| Compound | Symmetry | System | Method | Result |
|---|---|---|---|---|
| diamond cubic Si | Fd-3m | Zn on Si's site next to interstitial Fe, charge 0, spin 2, about Cs symmetry, nucleus: Si with 3 Si at 2.35 to 2.39 Å, 1 Zn at 2.47 Å and 1 Fe at 2.56 Å, 2.56 Å from the atom with the most spin, mean of 2 alike | DD-PBE0 on HSE06 geometries | net spin on the atom (in its Voronoi cell) 0.125 electrons |
| 4H-SiC | - | Si antisite on the C site, 4H polytype, charge +1, spin 1/2, on the quasi-cubic site of C, about C1 symmetry, nucleus: Si with 3 C at 1.85 to 1.87 Å and 1 Si at 2.22 Å, 2.22 Å from the atom with the most spin | HSE06 hybrid DFT | net spin on the atom (in its Voronoi cell) 0.105 electrons; net s spin on the atom (in its PAW sphere) 0.001 electrons; net p spin on the atom (in its PAW sphere) 0.051 electrons; net d spin on the atom (in its PAW sphere) 0.014 electrons |